{"formula": "Mn2NbTe3", "sg": "P21/m", "xc": "r²SCAN+rVV10", "in-plane effective electron mass m*e,∥ [m_0]": 0.98, "electron DOS mass mde [m_0]": 3.7, "effective conduction band density of states (300 K) [per cm³]": 1.8e+20, "spacing of the two lowest conduction bands in the spin channel of the CBM [eV]": 0.15, "valence-band hole effective mass [m_0]": 0.35, "mh* (∥ layers) [m_0]": 0.24}
{"formula": "Ga3ZrI7", "sg": "Cm", "xc": "r²SCAN+rVV10", "theoretical minimum vertical gap between the valence and conduction bands [eV]": 1.15, "theoretical Eg (with SOC) [eV]": 1.04}
{"formula": "Cs2VF6", "sg": "Immm", "xc": "r²SCAN+U", "electron DOS mass mde [m_0]": 13, "effective conduction band density of states (300 K) [per cm³]": 1.2e+21, "spacing of the two lowest conduction bands in the spin channel of the CBM [eV]": 0.00, "opposite-spin CB edge relative to the overall CB minimum [eV]": 0.72, "hole density-of-states effective mass [m_0]": 18, "effective density of states in the valence band at 300 K [per cm³]": 1.9e+21}
{"formula": "Ba2LaZnSe5", "sg": "Cmc21", "xc": "r²SCAN+rVV10", "E_form [eV/atom]": -1.84}
{"formula": "Ra2Ca2Sb2O", "sg": "I4/mmm", "xc": "r²SCAN+rVV10", "NN Ca–O separation [angstrom]": 2.47, "NN Ra–O separation [angstrom]": 2.99, "NN Ca–Sb separation [angstrom]": 3.32}
{"formula": "MgRh2Ga2", "sg": "P4/mbm", "xc": "r²SCAN", "principal EFG component Vzz at the Mg site [×10²¹ V/m²]": 0.90, "Mg-site field-gradient asymmetry parameter": 0.00, "absolute value of eQV_zz/h at the magnesium nucleus [MHz]": 4.34, "max. NQR freq. (Mg) [MHz]": 1.30, "principal EFG component Vzz at the Rh site [×10²¹ V/m²]": -6.28, "Rh-site field-gradient asymmetry parameter": 0.22}
{"formula": "SrCoSn2", "sg": "Cmcm", "xc": "r²SCAN", "NN Co–Sn separation [angstrom]": 2.57, "NN Sr–Sn separation [angstrom]": 3.47}
{"formula": "Ba2Au4Ge3Bi", "sg": "P-4m2", "xc": "r²SCAN", "imaginary part of the interband dielectric function at 0.5 eV": 70, "imaginary part of the interband dielectric function at 0.75 eV": 34, "imaginary part of the interband dielectric function at 1 eV": 24, "imaginary part of the interband dielectric function at 1.25 eV": 19, "imaginary part of the interband dielectric function at 1.5 eV": 16, "imaginary part of the interband dielectric function at 2 eV": 11}
{"formula": "Ba3GaAs", "sg": "C2/m", "xc": "r²SCAN+rVV10", "remark": "elastically unstable", "second-order elastic constant C46 [GPa]": -8.1}
{"formula": "Tc2P3", "sg": "C2/m", "xc": "r²SCAN", "E_form [eV/atom]": -0.60}
{"formula": "C4H8O8V", "sg": "Aea2", "xc": "r²SCAN+U+rVV10 shifted to the HSE06 gap", "optical absorption edge at 1 μm⁻¹ (direct transitions only) [eV]": 4.47, "theoretical blueshift of the absorption onset from the bandgap [eV]": 0.04, "optical absorption edge at 10 μm⁻¹ (direct transitions only) [eV]": 6.08, "direct contribution to the absorption coefficient at 589 nm [per μm]": 0.00, "η_max of an ideal 0.5 μm thick solar cell (direct transitions only) [%]": 0.0}
{"formula": "CuNi2Se4", "sg": "Fd-3m", "xc": "r²SCAN + SOC", "orbital moment μL of Ni for spins parallel to the a axis [Bohr magnetons]": 0.034}
{"formula": "C15H14N4O", "sg": "P21", "xc": "r²SCAN+rVV10", "Bader partial charge averaged over C sites [e]": 0.29, "Bader partial charge averaged over H sites [e]": 0.08, "Bader partial charge averaged over O sites [e]": -1.16, "Bader partial charge averaged over N sites [e]": -1.07}
{"formula": "MnCu6Ge2", "sg": "C2/m", "xc": "r²SCAN", "avg. Bader vol. (Mn) [Å^3]": 11.0, "avg. Bader vol. (Cu) [Å^3]": 12.3, "avg. Bader vol. (Ge) [Å^3]": 16.3}
{"formula": "Na2Gd2MgSi4O12F2", "sg": "P21/c", "xc": "r²SCAN", "NN Si–O separation [angstrom]": 1.60, "NN Mg–F separation [angstrom]": 1.97, "NN Gd–O separation [angstrom]": 2.27, "NN Na–F separation [angstrom]": 2.31}
{"formula": "Tm2Ni3B6", "sg": "Cmmm", "xc": "r²SCAN", "net magnetisation without the 4f contribution [μB per formula unit]": 0.50, "magnetization excluding 4f moments [T]": 0.052, "spin polarization P at EF (%, excl. 4f moments)": 13}